A Si dangling bond (backed by three Si, a model of the Pb1 centre) near the interface of SiO2 on a Si(001) substrate (0.6 Å into the Si from interface 2, total charge 0, reaction: Si-H + H2S → Si-SH + H2) was studied in r²SCAN (remark: one path at one site in one model; not checked against measurements), where its energy of the transition state relative to the neutral passivated site alone and H2S in the gas equals 2.35 eV and its energy of the final state relative to the neutral passivated site alone and H2S in the gas equals 0.49 eV.